r2SCAN+rVV10 predicts that rocksalt-structured Al0.83Sc0.17N with substitutional La at a cation fraction of 8.33% (zero stress, one Al36Sc8La4N48 special quasirandom structure (SQS)) has an average volume per cation of 19.72 Å3.
r2SCAN+rVV10 gives Pca2₁ ZrO2 with Y on 6.25% and Nb on 6.25% of the cation sites (zero stress, one Zr28Y2Nb2O64 special quasirandom structure (SQS)) an average volume per cation of 34.04 Å3 and a mean polar displacement of the anions from their fluorite sites of 0.286 Å.
r2SCAN+rVV10 predicts that polar orthorhombic (Pca21) HfO2 with In on 3.12% of the cation sites and Nb on 3.12% of the cation sites (stress-free, one quasi-random Hf30InNbO64 cell) has an average volume per cation of 33.11 Å3 and a mean polar displacement of the anions from their fluorite sites of 0.285 Å.
r2SCAN+rVV10 gives tetragonal (P42/nmc) ZrO2:Sc with Sc at a cation-site fraction of 6.25% and compensating V_O at an O-site fraction of 1.56% (Zr30Sc2O63 SQS supercell, one configuration, matched to the polar phase's (111) plane at 0% biaxial strain, own lowest-energy orientation) an average volume per cation of 33.51 Å3 and an average in-plane stress (positive = tensile, negative = compressive) of 0.8 GPa.
r2SCAN+rVV10 predicts that Hf0.5Zr0.5O2:Sm (Pca2₁, 12.5% cation-site substitution, 3.12% of O sites vacant for charge balance) (zero stress, one Hf14Zr14Sm4O62 special quasirandom structure (SQS)) (remark: the polar phase is strongly distorted) has an average volume per cation of 34.37 Å3 and a mean polar displacement of the anions from their fluorite sites of 0.176 Å.
r2SCAN+rVV10 predicts that wurtzite AlN co-doped with Mg (8.33% of cation sites) and Ti (8.33% of cation sites) ((0001) film, -2% biaxial strain, one Al40Mg4Ti4N48 SQS) has an average volume per cation of 20.79 Å3, a ratio of the c to the a lattice parameter of 1.637, a ū (cell-averaged internal parameter) of 0.3783 and an average in-plane stress (positive = tensile, negative = compressive) of -9.2 GPa.
r2SCAN+rVV10 gives HfO2:Y (Pca2₁, 12.5% cation-site substitution, 3.12% of O sites vacant for charge balance) ((001) film, 0% biaxial strain, one Hf28Y4O62 SQS) an average volume per cation of 33.87 Å3, a mean polar displacement of the anions from their fluorite sites of 0.243 Å and an average in-plane stress (positive = tensile, negative = compressive) of 0.0 GPa.
r2SCAN+rVV10 predicts that Hf0.5Zr0.5O2:Sc (Pca2₁, 6.25% cation-site substitution, 1.56% of O sites vacant for charge balance) ((001) film, in-plane biaxial strain -1%, a single quasi-random Hf15Zr15Sc2O63 configuration, best (lowest) unconstrained path found for reversing P in 32 f.u.) has a volume per cation at the transition state of 33.15 Å3 and a calculated energy band gap (at the transition state) of 4.1 eV.
r2SCAN+rVV10 predicts that Sn-alloyed polar Pca2₁ HfO2 with Sn on 12.5% of cation sites (stress-free, one SQS (Hf28Sn4O64), homogeneous switching, polar layers become spacers and spacers become polar) has a volume per cation at the transition state of 34.98 Å3 and a calculated energy band gap (at the transition state) of 4.8 eV.
r2SCAN+rVV10 gives Y-doped antipolar orthorhombic Pbca Hf0.5Zr0.5O2 with 6.25% Y on the cation sites and 1.56% charge-compensating O vacancies on the O sites (Hf15Zr15Y2O63 SQS supercell, one configuration, matched to the polar phase's (001) plane at -3% biaxial strain, own lowest-energy orientation) an average volume per cation of 33.18 Å3 and an average in-plane stress (positive = tensile, negative = compressive) of -4.0 GPa.
r2SCAN+rVV10 predicts that wurtzite-type GaN with yttrium substituted on 4.17% of the cation sites (stress-free, single Ga46Y2N48 special quasirandom structure, collective polarization reversal through the hexagonal-BN-like intermediate) has a volume per cation at the transition state of 22.62 Å3, a c/a ratio at the transition state of 1.412 and a calculated energy band gap (at the transition state) of 1.8 eV.
r2SCAN+rVV10 gives Sc,Nb co-doped antipolar orthorhombic Pbca HfO2 with 6.25% Sc and 6.25% Nb on the cation sites (zero stress, one Hf28Sc2Nb2O64 special quasirandom structure (SQS)) an average volume per cation of 32.68 Å3.
r2SCAN+rVV10 predicts that wurtzite GaN with Li on 8.33% of the cation sites and Nb on 8.33% of the cation sites (stress-free, one quasi-random Ga40Li4Nb4N48 cell) has an average volume per cation of 23.16 Å3, a ratio of the c to the a lattice parameter of 1.605 and a ū (cell-averaged internal parameter) of 0.3841.
r2SCAN+rVV10 gives Hf0.5Zr0.5O2:Gd (Pca2₁, 6.25% cation-site substitution, 1.56% of O sites vacant for charge balance) (fully relaxed, one Hf15Zr15Gd2O63 SQS, uniform shift-across (SA) switching path through Pbcm, O passing through the cation planes) (remark: 4f levels left out) a volume per cation at the transition state of 33.22 Å3 and a calculated energy band gap (at the transition state) of 3.9 eV.
r2SCAN+rVV10 gives wurtzite-type GaN with boron substituted on 6.25% of the cation sites (zero stress, one Ga45B3N48 SQS supercell, best unconstrained minimum-energy path found for switching 48 f.u.) a volume per cation at the transition state of 22.35 Å3, a c/a ratio at the transition state of 1.648 and a calculated energy band gap (at the transition state) of 2.4 eV.
r2SCAN+rVV10 gives polar orthorhombic (Pca21) Hf0.5Zr0.5O2 with Y on 6.25% of the cation sites, Sc on 6.25% of the cation sites and compensating vacancies on 3.12% of the O sites (stress-free, one quasi-random Hf14Zr14Y2Sc2O62 cell, uniform polarization reversal with oxygen crossing the cation planes, through Pbcm) (remark: the polar phase is strongly distorted) a volume per cation at the transition state of 33.62 Å3 and a calculated energy band gap (at the transition state) of 4.1 eV.
r2SCAN+rVV10 predicts that polar orthorhombic (Pca21) HfO2 ((011) film at +3% biaxial strain) has an average volume per cation of 34.37 Å3, a mean polar displacement of the anions from their fluorite sites of 0.249 Å and an average in-plane stress (positive = tensile, negative = compressive) of 9.9 GPa.
r2SCAN+rVV10 predicts that zinc blende ZnO with uncompensated vacancies on 4.17% of the O sites (fully relaxed Zn48O46 supercell) has an average volume per cation of 22.94 Å3.
r2SCAN+rVV10 predicts that In-doped layered hexagonal AlN (16.7% of cation sites, layers held flat) (film constrained in plane to the (0001) net of the wurtzite phase, equibiaxial strain +2%, alloy modeled by one Al40In8N48 SQS) has an average volume per cation of 20.49 Å3, a ratio of the c to the a lattice parameter of 1.397 and an average in-plane stress (positive = tensile, negative = compressive) of -17.7 GPa.
r2SCAN+rVV10 gives wurtzite GaN co-doped with Zn (4.17% of cation sites) and Ti (4.17% of cation sites) (stress-free, single Ga44Zn2Ti2N48 special quasirandom structure, collective polarization reversal through the hexagonal-BN-like intermediate) a volume per cation at the transition state of 22.25 Å3, a c/a ratio at the transition state of 1.418 and a calculated energy band gap (at the transition state) of 2.0 eV.
r2SCAN+rVV10 predicts that ZrO2:Ba (Pca2₁, 3.12% cation-site substitution, 1.56% of O sites vacant for charge balance) (Zr31BaO63 SQS supercell, one configuration, matched to the polar phase's (001) plane at -2% biaxial strain, own lowest-energy orientation) has an average volume per cation of 34.15 Å3 and an average in-plane stress (positive = tensile, negative = compressive) of -0.7 GPa.
r2SCAN+rVV10 gives polar orthorhombic (Pca21) ZrO2 with Y on 6.25% of the cation sites and Ta on 6.25% of the cation sites ((001) film at 0% biaxial strain, one quasi-random Zr28Y2Ta2O64 cell, uniform polarization reversal through the tetragonal structure) a volume per cation at the transition state of 34.12 Å3 and a calculated energy band gap (at the transition state) of 4.3 eV.
r2SCAN+rVV10 gives rock-salt Al0.67Sc0.33N with 6.25% of the cations replaced by Mg and 2.08% of the N atoms removed for charge neutrality (zero stress, one Al29Sc16Mg3N47 special quasirandom structure (SQS)) an average volume per cation of 18.98 Å3.
r2SCAN+rVV10 predicts that Ga,Sc-codoped polar orthorhombic (Pca2_1) ZrO2 with Ga on 3.12% and Sc on 3.12% of the cation sites and compensating vacancies on 1.56% of the O sites (zero external stress, single Zr30GaScO63 SQS cell, concerted ferroelectric switching via tetragonal geometry) has a volume per cation at the transition state of 33.91 Å3 and a calculated energy band gap (at the transition state) of 4.0 eV.